PBEsol on HSE06 geometries predicts that an N dangling bond (backed by three Ga) (charge -1; 0.8 Å into the GaN from the interface; nearest its centre are N at 0.0 Å, Ga at 1.8 Å and Ga at 1.8 Å) in a stack of SiO2 on GaN(1-100) (remark: atoms' shifts narrowly missed their lab check; one small model of the interface) has an initial-state N 1s binding-energy shift caused by the defect (mean over 2 atoms 3.2 Å from the defect's centre, the higher in value of 2 sorts there) of -0.55 eV, an initial-state O 1s binding-energy shift caused by the defect (one atom 3.2 Å from the defect's centre) of -0.71 eV, an initial-state N 1s binding-energy shift caused by the defect (one atom 3.3 Å from the defect's centre) of -0.56 eV, an initial-state Ga 2p binding-energy shift caused by the defect (one atom 3.3 Å from the defect's centre) of -0.51 eV, an initial-state O 1s binding-energy shift caused by the defect (one atom 3.4 Å from the defect's centre) of -0.58 eV and an initial-state Ga 2p binding-energy shift caused by the defect (one atom 3.6 Å from the defect's centre) of -0.48 eV.
PBEsol on HSE06 geometries predicts that interstitial H (charge +1; 5.4 Å into the GaN from the interface at the N face (000-1) of GaN; nearest its centre are H at 0.0 Å, N at 1.0 Å and Ga at 2.0 Å) in a stack of pseudomorphic Al0.25Ga0.75N on GaN(0001) (remark: atoms' shifts narrowly missed their lab check; one small model of the interface; the alloy is an ordered stand-in) has an initial-state N 1s binding-energy shift caused by the defect (mean over 2 atoms 2.7 Å from the defect's centre) of 0.56 eV.
PBEsol on r2SCAN geometries predicts that Cl on N's site (in the electrode's outer plane; nearest its centre are Cl at 0.0 Å, Ti at 2.4 Å and Ti at 2.5 Å) in a stack of TiN(001)/monoclinic ZrO2(010)/TiN(001) capacitor with excess oxygen (5.5 atoms/nm²) (remark: atoms' shifts narrowly missed their lab check; one small model of the interface) has an initial-state N 1s binding-energy shift caused by the defect (mean over 2 atoms 3.0 Å from the defect's centre) of -0.08 eV, an initial-state O 1s binding-energy shift caused by the defect (one atom 3.0 Å from the defect's centre) of -0.03 eV, an initial-state N 1s binding-energy shift caused by the defect (mean over 2 atoms 3.1 Å from the defect's centre, the lower in value of 2 sorts there) of -0.03 eV, an initial-state N 1s binding-energy shift caused by the defect (mean over 2 atoms 3.1 Å from the defect's centre, the higher in value of 2 sorts there) of 0.07 eV, an initial-state O 1s binding-energy shift caused by the defect (one atom 3.1 Å from the defect's centre) of 0.08 eV and an initial-state N 1s binding-energy shift caused by the defect (one atom 3.2 Å from the defect's centre) of 0.09 eV.
PBEsol on r2SCAN geometries gives interstitial O (1.8 Å into the amorphous SiO2 from the electrode's outer plane; nearest its centre are O at 0.0 Å, Si at 1.6 Å and Ti at 1.8 Å) in a stack of a-SiO2 between two TiN(001) contacts (1.7 extra O/nm²) (remark: atoms' shifts narrowly missed their lab check; one small model of the interface) an initial-state N 1s binding-energy shift caused by the defect (mean over 2 atoms 2.9 Å from the defect's centre) of -0.05 eV, an initial-state N 1s binding-energy shift caused by the defect (one atom 3.1 Å from the defect's centre) of -0.13 eV, an initial-state O 1s binding-energy shift caused by the defect (one atom 3.2 Å from the defect's centre) of 0.01 eV, an initial-state Ti 2p binding-energy shift caused by the defect (one atom 3.3 Å from the defect's centre) of 0.04 eV, an initial-state Ti 2p binding-energy shift caused by the defect (one atom 3.4 Å from the defect's centre) of 0.05 eV and an initial-state Ti 2p binding-energy shift caused by the defect (one atom 3.7 Å from the defect's centre) of 0.02 eV.